compound; symmetry; case; theory; remark; result; experiment
wurtzite CdS; P6_3mc; hydrogen atom occupying a sulfur lattice site (HS); DD-RSH-CAM; this method missed its lab check; "(-/+) defect level above the top of the valence band 2.65 eV; (-/+) defect level below the bottom of the conduction band 0.16 eV"; -
tellurobismuthite (Bi2Te3); -; gallium atom occupying a bismuth lattice site (GaBi); HSE06; "a charge may not be stable; spin-orbit coupling matters here, and is left out; this method missed its lab check"; "(2-/0) defect level above the top of the valence band 0.68 eV; (2-/0) defect level below the bottom of the conduction band 0.16 eV"; -
GeSi3; P-4m2; antimony atom occupying a germanium lattice site (SbGe), an ordered alloy; r2SCAN with HSE06 band edges + a hydrogenic model with r2SCAN's band mass; this method missed its lab check; "(0/+) defect level above the top of the valence band 0.90 eV; (0/+) defect level below the bottom of the conduction band 0.03 eV"; -
CuAu-ordered GaAlAs2; -; platinum atom occupying an aluminum lattice site (PtAl), an ordered alloy; G0W0@r2SCAN + r2SCAN relaxation energies; "spin-orbit coupling matters here, and is left out; less sure for a partly filled d or f shell; not converged with the cell's size; not checked against measurements"; (0/+) defect level above the top of the valence band 0.47 eV; -
beta-Si3N4; -; titanium in an interstitial position (Ti(i)), net spin 2 μB at charge 0 and 1 μB at charge -1, in a metastable form at charge 0; r2SCAN; "one charge is never the lowest (negative U); this method missed its lab check"; "(-/0) defect level above the top of the valence band 2.99 eV; (-/0) defect level below the bottom of the conduction band 2.00 eV"; -
β-Ga2O3; C2/m; Ge on Ga's site next to interstitial O, in its lowest form at each charge; HSE06; "its two charges lie on unlike sites or axes; not checked against measurements"; "(-/+) defect level above the top of the valence band 2.68 eV; linear pressure coefficient of ε(+1/-1) − E_VBM 12 meV/GPa; pressure coefficient of E_C − ε(+1/-1) 34 meV/GPa"; -
cubic Y2O3; Ia-3; Se on O's site; r2SCAN with HSE06 band edges + a polaron self-interaction correction; "a charge may not be stable; the host's gap may be too narrow; the carriers probably lie mostly on the host's atoms"; "(0/+) defect level above the top of the valence band 1.96 eV; (0/+) defect level below the bottom of the conduction band 3.69 eV"; -
4H-SiC; P63mc; W on C's site, on the 2b site with 4 Si neighbours at a mean 1.88 Å; G0W0@r2SCAN + r2SCAN relaxation energies; "spin-orbit coupling matters here, and is left out; less sure for a partly filled d or f shell; the host's gap may be too narrow; not converged with the cell's size; not checked against measurements"; "(+/2+) defect level above the top of the valence band 1.34 eV; (0/+) defect level above the top of the valence band 1.90 eV; (-/0) defect level above the top of the valence band 3.16 eV"; SiC (4H, P63mc): defect level below the conduction band = 1.45 eV (for W, deep donor (+/0), approximate optical photoionization threshold, photo-induced absorption threshold)
Si2CN4; Aea2; chlorine in an interstitial position (Cl(i)); G0W0@r2SCAN + r2SCAN relaxation energies; "a lower state may be missing; the host's gap may be too narrow; not converged with the cell's size; not checked against measurements"; (0/+) defect level above the top of the valence band 1.61 eV; -
Pd on Pt's site beside a vacancy of Se in free-standing monolayer 1T-PtSe2; -; -; rev-vdW-DF2; such values missed their lab check; "(2-/-) defect level above the top of the valence band 2.12 eV; (2-/-) defect level below the bottom of the conduction band -0.81 eV; vacuum-aligned ε(-1/-2) -3.75 eV"; -
alpha-quartz SiO2; -; zirconium atom occupying a silicon lattice site (ZrSi), net spin 0 μB at charge 0 and 1 μB at charge -1; DD-r2SCAN; the same atoms are lower as another defect; "(-/0) defect level above the top of the valence band 9.20 eV; (-/0) defect level below the bottom of the conduction band 1.38 eV"; -
corundum (Al2O3); -; ruthenium atom occupying an aluminum lattice site (RuAl), net spin 1 μB at charge -2 and 2 μB at charge -3, in a metastable form at charge -2; HISS; "one charge is never the lowest (negative U); this method missed its lab check"; "(3-/2-) defect level above the top of the valence band 8.04 eV; (3-/2-) defect level below the bottom of the conduction band 1.41 eV"; -
S-site Pb in free-standing 2H-MoS2 single layer; -; -; HSE06; such values missed their lab check; "(+/2+) defect level above the top of the valence band -0.42 eV; (+/2+) defect level below the bottom of the conduction band 2.64 eV; vacuum-aligned ε(+2/+1) -6.79 eV; (0/+) defect level above the top of the valence band 0.48 eV; (0/+) defect level below the bottom of the conduction band 1.74 eV; vacuum-aligned ε(+1/0) -5.90 eV"; -
3C-GaP; -; copper atom occupying a gallium lattice site (CuGa), in its lowest form at each charge; HSE06; not checked against measurements; "(-/0) defect level above the top of the valence band 0.28 eV; linear pressure coefficient of ε(0/-1) − E_VBM -2 meV/GPa; pressure coefficient of E_C − ε(0/-1) -18 meV/GPa"; GaP (F-43m): defect level above the valence band = 540 meV (for Cu, deep acceptor, Cu3+ (d8))
MgO; Fm-3m; nitrogen in an interstitial position (N(i)); DD-RSH-CAM; "a lower state may be missing; the host's gap may be too wide; this method missed its lab check"; "(0/+) defect level above the top of the valence band 3.79 eV; (0/+) defect level below the bottom of the conduction band 4.73 eV; (-/0) defect level above the top of the valence band 5.32 eV; (-/0) defect level below the bottom of the conduction band 3.20 eV"; -
rutile SnO2; P42/mnm; interstitial Mn; HSE06; "a lower state may be missing; less sure for a partly filled d or f shell; the host's gap may be too narrow; this method missed its lab check"; "(3+/4+) defect level above the top of the valence band 0.52 eV; (3+/4+) defect level below the bottom of the conduction band 2.34 eV; (2+/3+) defect level above the top of the valence band 2.04 eV; (2+/3+) defect level below the bottom of the conduction band 0.82 eV"; -